DFT results

When the O self-interstitial (O_i) in bixbyite In2O3 [No. 206] (charge +1, spin 1/2, about C1 symmetry, nucleus: In with 6 O at 2.08 to 2.26 Å, 2.18 Å from the atom with the most spin) is calculated with PBEsol on HSE06 geometries (remark: the isotropic part lacks core polarization), the Fermi contact hyperfine parameter a of ¹¹⁵In is -43.9 MHz and the axial component of the ¹¹⁵In hyperfine tensor, (A∥ − a_iso)/2 is -1.14 MHz.